Task: estimate the PBE+U result for RbMgVF6 (space group Imma).
Answer: average volume per atom 15.9 Å3/atom